[DD-r²SCAN + one-dimensional multiphonon theory with HSE06 coupling] m-HfO2, As(O), 4-coordinate O site, mean O–Hf bond length 2.20 Å, spin-only moments 0 μB (charge +5) and 1 μB (charge +4), charge +5 in a higher-lying local minimum (remark: it has rearranged away from the named sites; one charge is never the lowest (negative U); an unsure charge correction; from an extrapolated curve; other routes probably dominate; such values missed their lab check badly, and real capture can be far faster): direct multiphonon capture cross-section at 300 K (electron capture at charge +5) = 5.2e-19 cm²